Crystal	Symmetry	Case	Method	Remark	Result	observed
aluminum phosphide (AlP$_{3}$)	-	thin (10$\bar{1}$1)-oriented layer, about 10 Å thick, with In for the outermost Al	r²SCAN	-	conduction band minimum below the vacuum level 3.7 eV	-
scandium iron phosphide (ScFe$_{4}$P$_{2}$)	P4$_{2}$/mnm	Pt substitutional on Fe, 1 in 16	HSE06	doubtful: it includes the strain energy of another functional's geometry	ΔE$_{sub}$ -0.6 eV	-
Sn$_{2}$HfGeO$_{8}$	P$\bar{4}$m2	-	DD-r2SCANH	-	calculated largest E$_{g}$ near the Fermi energy 4.543 eV; calculated E$_{LUMO}$ − E$_{HOMO}$ 4.543 eV	-
zirconium copper antimonide (Zr$_{5}$CuSb$_{3}$)	P6$_{3}$/mcm	neutral Cu vacancy, 36-atom cell	r²SCAN	-	N(E) within ~0.4 eV of E$_{F}$ 0.589 states/eV per atom	-
C54 titanium disilicide	Fddd	Re substitutional on Si, 1 in 24	r2SCAN-L	-	N(E) within ~0.4 eV of E$_{F}$ 0.408 states/eV per atom	-
Pt$_{3}$PdTe$_{7}$Se	P1	-	r²SCAN	doubtful: differences from other cells or methods may come from unequal k-meshes, smearings or other settings	B$_{0}$ 95 GPa	-
Ga$_{8}$In$_{2}$P$_{5}$Sb$_{5}$	Cm	neutral P on the In site (next to 2 P and 2 Sb), 40-atom cell	r²SCAN	-	average outward breathing displacement of the defect's nearest neighbours -0.085 Å; maximum host-atom displacement Δr$_{max}$ 0.265 Å	-
La-Cu compound La$_{3}$Cu	Imm2	(100) slab, 9.0 Å film	BEEF-vdW	doubtful: it includes the strain energy of another functional's geometry	surface energy σ 0.9 J m-2	-
magnesium cadmium zinc sulfide (Mg$_{3}$Cd$_{3}$Zn$_{2}$S$_{8}$)	P$\bar{4}$	neutral Zn vacancy (site 2 of 2), 32-atom cell	MS2	doubtful: the cell, or its vacuum, may be too small for this result	calculated largest E$_{g}$ near the Fermi energy 1.521 eV; calculated E$_{LUMO}$ − E$_{HOMO}$ 0.648 eV	-
Rh-Co-Al compound Rh$_{4}$CoAl$_{5}$	P4/mmm	(101) slab, 11.6 Å film	MS-PBEl	-	largest single-site spin moment (m$_{max}$) 0.850 μB	-
nickel cobalt telluride (NiCo$_{2}$Te$_{4}$)	I4$_{1}$/amd	neutral Co vacancy, 28-atom cell	HSE06	-	N(E) within ~0.4 eV of E$_{F}$ 0.329 states/eV per atom	-
Mn2Fe3Pd3Ni2	P4mm	(110) surface, 3.8 Å film	PBEsol	not the ground state	surface energy σ 2.1 J m-2	-
ZnCu$_{2}$SiS$_{3}$Te	Cc	-	HSE06	-	calculated band-gap energy 1.1 eV	-
Y-Ag-Zn compound Y$_{4}$AgZn	P4/mmm	-	PET-OMAD-S (machine-learned potential)	-	B$_{0}$ 52 GPa	-
MgGeP$_{2}$ (magnesium germanium diphosphide)	I$\bar{4}$2d	Ag substitutional on Mg, 1 in 10	r2SCAN+D3(BJ)	-	calculated largest E$_{g}$ near the Fermi energy 1.203 eV; calculated E$_{LUMO}$ − E$_{HOMO}$ 0.000 eV	undoped MgGeP2 (sphalerite, F-43m): band gap 2.0 eV
MgCu8In3	P3m1	neutral Cu vacancy (site 1 of 4), 36-atom cell, from the pure elements	N12	doubtful: it includes the strain energy of another functional's geometry	defect formation enthalpy ΔH$_{f}$ 1.0 eV	-